RbTl$_2$Sn$_2$Cl$_7$ (space group Imm2)
functional: HSE06
computed minimum direct band gap: 2.89 eV
computed band-gap energy (incl. SOC): 2.68 eV
computed minimum direct band gap with spin-orbit coupling: 2.72 eV

BaTiP$_2$S$_8$ (space group P$\bar{3}$)
functional: HSE06
computed minimum direct band gap: 1.69 eV
computed band-gap energy (incl. SOC): 1.56 eV

Na$_2$CdTeS (space group P3m1)
functional: r²SCAN+rVV10
computed minimum direct band gap: 1.92 eV
computed band-gap energy (incl. SOC): 1.69 eV

CuUCl$_6$ (space group C2/m)
functional: HSE06
computed minimum direct band gap: 1.64 eV

CaPuO4 (space group R-3m)
functional: HSE06
computed minimum direct band gap: 1.85 eV

C$_6$H$_{16}$CoN$_{10}$O$_8$ (space group P$\bar{1}$)
functional: HSE06
computed minimum direct band gap: 4.93 eV

RaEuF5 (space group C2/c)
functional: r2SCAN
computed minimum direct band gap: 1.02 eV
computed band-gap energy (incl. SOC): 0.86 eV

SrZrSi$_3$O$_9$ (space group P$\bar{6}$c2)
functional: r2SCAN
computed minimum direct band gap: 5.54 eV

Ba$_3$Ag$_3$InTe$_6$ (space group Cmc2$_1$)
functional: HSE06
computed minimum direct band gap: 1.33 eV
computed band-gap energy (incl. SOC): 1.17 eV
computed minimum direct band gap with spin-orbit coupling: 1.17 eV

Li$_2$P$_3$ (space group C2/m)
functional: HSE06
computed minimum direct band gap: 1.52 eV
computed band-gap energy (incl. SOC): 1.46 eV

BaCuF$_5$ (space group Immm)
functional: HSE06
computed minimum direct band gap: 2.47 eV
computed band-gap energy (incl. SOC): 2.47 eV

SrMgAsH (space group P4/nmm)
functional: HSE06
computed minimum direct band gap: 2.08 eV
computed band-gap energy (incl. SOC): 1.85 eV

KBa4As3O (space group I4/mcm)
functional: HSE06
computed minimum direct band gap: 1.98 eV
computed band-gap energy (incl. SOC): 1.90 eV

C13H13AgN2O2S (space group P-1, #2)
functional: r²SCAN+rVV10
computed minimum direct band gap: 2.92 eV

LaAgSnSe$_3$ (space group Cmcm)
functional: HSE06
computed minimum direct band gap: 2.16 eV
computed band-gap energy (incl. SOC): 1.63 eV
computed minimum direct band gap with spin-orbit coupling: 2.10 eV

YScO$_3$ (space group R$\bar{3}$)
functional: GW (G0W0@r²SCAN)
computed minimum direct band gap: 7.02 eV
Z$_{VBM}$: 0.77
CBM quasiparticle weight Z: 0.82
computed band-gap energy (incl. SOC): 6.97 eV
computed minimum direct band gap with spin-orbit coupling: 7.01 eV
measured: YScO3 (phase not stated): band gap = 5.8 eV (film, co-sputtered on Ge)